Simulation summary

| crystal | space group | case | method | remark | result |
|---|---|---|---|---|---|
| monoclinic Cd3Ga3Bi3SeS2 | Cm | - | r2SCAN | - | near-Fermi-level density of states (DOS, window half-width ≈ 0.4 eV) 0.045 states/eV per atom |
| Ba2Sr2Mg4Si3Ge | I4mm | - | GAM | - | near-Fermi-level density of states (DOS, window half-width ≈ 0.4 eV) 0.174 states/eV per atom |
| Ti4CuAgAl6 | C2/m | - | PBEsol | - | near-Fermi-level density of states (DOS, window half-width ≈ 0.4 eV) 0.527 states/eV per atom |
| rhombohedral Gd2Ir3Ga | R-3m | - | PBEsol | - | near-Fermi-level density of states (DOS, window half-width ≈ 0.4 eV) 0.643 states/eV per atom; spin polarization around the Fermi energy -1.99 %; maximum phonon frequency at Γ (simulation cell) 276.5 cm^-1; maximum spin magnetic moment on a single atom 6.985 μB |
| rhombohedral Ge3Sb2SeTe5 | R3m | - | optB88-vdW | - | near-Fermi-level density of states (DOS, window half-width ≈ 0.4 eV) 0.292 states/eV per atom |
| tetragonal BaScP | P4/nmm | - | r2SCAN | - | near-Fermi-level density of states (DOS, window half-width ≈ 0.4 eV) 0.865 states/eV per atom; maximum phonon frequency at Γ (simulation cell) 316.8 cm^-1 |
| Pd5In7 | I4mm | - | SG4 | - | near-Fermi-level density of states (DOS, window half-width ≈ 0.4 eV) 0.362 states/eV per atom |
| cubic YLu3Al4 | Im-3m | - | PBEsol | - | near-Fermi-level density of states (DOS, window half-width ≈ 0.4 eV) 0.441 states/eV per atom; Hill shear modulus 39.24 GPa; VRH Young's modulus 99.32 GPa; maximum phonon frequency at Γ (simulation cell) 288.0 cm^-1; ΔH_mix relative to YAl (Pm-3m) and LuAl (Pm-3m) 5.233 meV per atom; Voigt-Reuss-Hill Poisson ratio ν_VRH 0.266 |
| orthorhombic DyTi2Co2 | Fmmm | - | PBEsol | - | near-Fermi-level density of states (DOS, window half-width ≈ 0.4 eV) 1.779 states/eV per atom; spin polarization around the Fermi energy -52.67 %; maximum spin magnetic moment on a single atom 4.781 μB |
| monoclinic CaLaZn | Cm | - | PBEsol | doubtful: it relaxed to a cell whose proportions differ from the given one's by over 8% | near-Fermi-level density of states (DOS, window half-width ≈ 0.4 eV) 0.971 states/eV per atom |
| rhombohedral AlB6N4P3 | R3m | - | AM05 | - | near-Fermi-level density of states (DOS, window half-width ≈ 0.4 eV) 0.038 states/eV per atom |
| Hf2Zr4TiVN4 | Imm2 | - | AM05 | - | near-Fermi-level density of states (DOS, window half-width ≈ 0.4 eV) 0.527 states/eV per atom |
| Ni3Ga | Pm-3m | - | HSE06 | - | near-Fermi-level density of states (DOS, window half-width ≈ 0.4 eV) 0.269 states/eV per atom; spin polarization around the Fermi energy -8.09 %; maximum spin magnetic moment on a single atom 0.525 μB |
| orthorhombic TaNb5AsBi5 | Imm2 | - | r2SCAN | - | near-Fermi-level density of states (DOS, window half-width ≈ 0.4 eV) 0.390 states/eV per atom |
| monoclinic ordered SbN2Se1.5S0.5 | Cm | - | HSE06+D3(BJ) | - | near-Fermi-level density of states (DOS, window half-width ≈ 0.4 eV) 0.269 states/eV per atom; ΔH_mix relative to SbN2Se2 (C2/m) and SbN2S2 (C2/m) 1.669 meV per atom |
| hexagonal TiW2N3 | P63mc | in the unit cell of TiNb2N3 | HSE06 | - | near-Fermi-level density of states (DOS, window half-width ≈ 0.4 eV) 0.408 states/eV per atom |
| tetragonal AgAu3Al4 | I4mm | - | PBEsol | - | near-Fermi-level density of states (DOS, window half-width ≈ 0.4 eV) 0.271 states/eV per atom; maximum phonon frequency at Γ (simulation cell) 325.8 cm^-1 |
| tetragonal Ti3RuCoCu | P4mm | - | MS0 | - | near-Fermi-level density of states (DOS, window half-width ≈ 0.4 eV) 0.827 states/eV per atom |
| trigonal Pd9CdIn2 | P-3m1 | - | optPBE-vdW | - | near-Fermi-level density of states (DOS, window half-width ≈ 0.4 eV) 0.871 states/eV per atom; ΔH_mix relative to Pd3In (Pm-3m) and Pd3Cd (Pm-3m) 0.292 meV per atom |
| monoclinic Ta10CoCu | C2/m | - | PBEsol | - | near-Fermi-level density of states (DOS, window half-width ≈ 0.4 eV) 0.778 states/eV per atom; spin polarization around the Fermi energy -1.70 %; Hill shear modulus 67.87 GPa; VRH Young's modulus 183.7 GPa; maximum phonon frequency at Γ (simulation cell) 192.5 cm^-1; maximum spin magnetic moment on a single atom 0.685 μB |
| tetragonal Ca2Ru2GaSi | P4mm | - | r²SCAN+rVV10 | - | near-Fermi-level density of states (DOS, window half-width ≈ 0.4 eV) 0.540 states/eV per atom |
| Nb2MoRu9 | P-3m1 | - | PBEsol | - | near-Fermi-level density of states (DOS, window half-width ≈ 0.4 eV) 1.042 states/eV per atom |
| triclinic HfNb3AuIn | P1 | - | BLYP | - | near-Fermi-level density of states (DOS, window half-width ≈ 0.4 eV) 0.792 states/eV per atom |
| La3Y3Bi3Te2Se | Cm | at 4 GPa | LDA | - | near-Fermi-level density of states (DOS, window half-width ≈ 0.4 eV) 0.468 states/eV per atom |
| Si6GeCSn4 | C2 | - | PBEsol | - | near-Fermi-level density of states (DOS, window half-width ≈ 0.4 eV) 0.160 states/eV per atom |
| tetragonal Ti3ZnIn2 | P4/mmm | - | OFR2 | - | near-Fermi-level density of states (DOS, window half-width ≈ 0.4 eV) 0.896 states/eV per atom |
| rock-salt cadmium(II) oxide | - | - | LDA | - | near-Fermi-level density of states (DOS, window half-width ≈ 0.4 eV) 0.279 states/eV per atom; maximum phonon frequency at Γ (simulation cell) 432.4 cm^-1 |
| tetragonal Y4MnFeZn2C2 | I4/mmm | - | HSEsol | - | near-Fermi-level density of states (DOS, window half-width ≈ 0.4 eV) 0.447 states/eV per atom; spin polarization around the Fermi energy 22.59 %; maximum spin magnetic moment on a single atom 3.591 μB |
| CdPbS2 | P4/mmm | - | r2SCAN | - | near-Fermi-level density of states (DOS, window half-width ≈ 0.4 eV) 0.111 states/eV per atom; maximum phonon frequency at Γ (simulation cell) 178.8 cm^-1; ΔH_mix relative to PbS (Fm-3m) and CdS (Fm-3m) 83.31 meV per atom |
| tetragonal MnFeIn2 | P4/mmm | - | r2SCAN | - | near-Fermi-level density of states (DOS, window half-width ≈ 0.4 eV) 0.460 states/eV per atom; spin polarization around the Fermi energy -28.43 %; maximum phonon frequency at Γ (simulation cell) 230.0 cm^-1; maximum spin magnetic moment on a single atom 3.833 μB |
| orthorhombic Pd3Pt3Cu2 | Immm | - | HSE06 | - | near-Fermi-level density of states (DOS, window half-width ≈ 0.4 eV) 0.758 states/eV per atom; Hill shear modulus 66.27 GPa; VRH Young's modulus 178.9 GPa; maximum phonon frequency at Γ (simulation cell) 228.0 cm^-1; ΔH_mix relative to Pt3Cu (P4/mmm) and Pd3Cu (P4/mmm) -13.29 meV per atom; Voigt-Reuss-Hill Poisson ratio ν_VRH 0.350 |
| MgZnZr2Rh2 | Imma | - | r2SCAN | - | near-Fermi-level density of states (DOS, window half-width ≈ 0.4 eV) 0.593 states/eV per atom; maximum phonon frequency at Γ (simulation cell) 325.6 cm^-1; ΔH_mix relative to MgZrRh (P4/nmm) and ZnZrRh (P4/nmm) 5.252 meV per atom |